DFT results

| crystal | space group | method | result |
|---|---|---|---|
| ordered NaAlTe1.5S0.5 | C2, monoclinic | r2SCAN+rVV10 | principal EFG component Vzz at the Na site 0.89 ×10²¹ V/m²; (Vxx − Vyy)/Vzz at the Na site 0.60; unsigned quadrupole coupling constant (QCC) of Na 2.24 MHz; highest Na NQR frequency 1.18 MHz; principal EFG component Vzz at the Al site 1.32 ×10²¹ V/m²; (Vxx − Vyy)/Vzz at the Al site 0.61 |
| Ba5Ag2Au | C2/c | r²SCAN | principal EFG component Vzz at the Ag site -3.67 ×10²¹ V/m²; (Vxx − Vyy)/Vzz at the Ag site 0.79 |
| Ba2PdNbO6 | Fm-3m, cubic | r²SCAN | principal EFG component Vzz at the Ba site -0.01 ×10²¹ V/m²; principal EFG component Vzz at the O site 8.62 ×10²¹ V/m²; (Vxx − Vyy)/Vzz at the O site 0.00; unsigned quadrupole coupling constant (QCC) of O 5.33 MHz; highest O NQR frequency 1.60 MHz |
| Y2Fe2Rh3B4 | Fmmm, orthorhombic | r²SCAN | principal EFG component Vzz at the Y site 7.73 ×10²¹ V/m²; (Vxx − Vyy)/Vzz at the Y site 0.98; principal EFG component Vzz at the Fe site -7.44 ×10²¹ V/m²; (Vxx − Vyy)/Vzz at the Fe site 0.35; principal EFG component Vzz at the B site 0.73 ×10²¹ V/m²; (Vxx − Vyy)/Vzz at the B site 0.73 |